The reaction C2H2(g) → C2H2* (addition to dangling bonds; one C atom bonds to each site) at neighbouring atoms of two dimers in one row (bare Ge and bare Ge) on unpassivated, adsorbate-free Si(001) surface, 2×1 (in-plane supercell area 2.36 nm²) was studied in transition-state theory on RPBE//r2SCAN+rVV10 (remark: r2SCAN+rVV10 missed its lab check on barriers; a state with two lone dangling bonds may have a lower, spin-polarized form), where its log10 of the rate of crossing the barrier in s⁻¹ (from the gas at 1 Torr, per free site, 400 °C) equals 1.1, its log10 of the rate of crossing the barrier in s⁻¹ (from the gas at 1 Torr, per free site, 600 °C) equals 1.5, its log10 of the rate of crossing the barrier in s⁻¹ (from the gas at 1 Torr, per free site, 800 °C) equals 1.7 and its log10 of the rate of crossing the barrier in s⁻¹ (from the gas at 1 Torr, per free site, 1000 °C) equals 1.9. Within transition-state theory on r2SCAN+rVV10, the reaction GeH3Cl(g) → GeH3* + Cl* (dissociative adsorption) at two bonded surface atoms (bare Si and bare Si) on otherwise hydrogen-terminated Si(110) surface (in-plane supercell area 1.25 nm²) (remark: this method missed its lab check on barriers) is found to have a log10 of the rate of crossing the barrier in s⁻¹ (from the gas at 1 Torr, per free site, 400 °C) of 4.2, a log10 of the rate of crossing the barrier in s⁻¹ (from the gas at 1 Torr, per free site, 600 °C) of 3.7, a log10 of the rate of crossing the barrier in s⁻¹ (from the gas at 1 Torr, per free site, 800 °C) of 3.4, a log10 of the rate of crossing the barrier in s⁻¹ (from the gas at 1 Torr, per free site, 1000 °C) of 3.2, a log10 of the rate constant of crossing the barrier in s⁻¹ (from the adsorbed state, 400 °C) of 11.7 and a log10 of the rate constant of crossing the barrier in s⁻¹ (from the adsorbed state, 600 °C) of 11.8.